When AuCu$_2$In$_2$ in No. 156 (-1% (10$\bar{1}$0) biaxial strain) is calculated with LDA, the density of states within about 0.2 eV of the Fermi energy is 0.253 states/eV per atom.
We ran PBE on In4ClSe2S in Cm and found that its density of states within about 0.2 eV of the Fermi energy is 0.497 states/eV per atom.
When HfPt$_3$Si$_4$ in No. 6 is calculated with r2SCAN, the minimum first-shell distance around Si is 2.416 Å and the longest center-to-vertex distance in the Si coordination polyhedron is 2.853 Å.
When CuPt in No. 221 is calculated with PBE, the density of states within about 0.2 eV of the Fermi energy is 1.037 states/eV per atom, the mean carrier speed at the Fermi energy is 3.099 10⁵ m/s and the ΔE relative to the CuPt-type structure is 69.37 meV atom⁻¹.